Simulation summary

GeSi2 (P-3m1) / HSE / calculated smallest valence-to-conduction band gap at the same k-point: 1.753 eV
CdPb₄Se₅ (I4̄m2, tetragonal) / GGA-PBEsol / calculated smallest valence-to-conduction band gap at the same k-point: 0.636 eV
MoReSe₃S, two-dimensional (2D) nanosheet, uniaxial Δa/a_0 = +2.4%, with a the shortest lattice vector / GGA-PBE / calculated bandgap: 0.00 eV
Sc₂Ge₂Te₅ (P3̄m1, trigonal) / rVV10 / mean atomic volume: 29.8 A^3/atom
HfZrO4 (R-3m), at 1.5 GPa / MACE-MPA-0 (machine-learned potential) / mean atomic volume: 11.1 A^3/atom
cubic Cs₃Sb, (110) in-plane biaxial strain of +0.8% / PET-OMAD-S (machine-learned potential) (remark: without LO-TO splitting) / highest phonon wavenumber at q = 0 (without LO–TO splitting): 73 cm-1
ordered GaTe₀.₅Se₀.₅, two-dimensional (2D) nanosheet / PET-OMat-S (machine-learned potential) (remark: without LO-TO splitting) / highest phonon wavenumber at q = 0 (without LO–TO splitting): 277 cm-1
CoBr₂, two-dimensional (2D) nanosheet, cell parameters taken from CoCl₂ / r²SCAN / total magnetic moment per atom: 1.00 μB/atom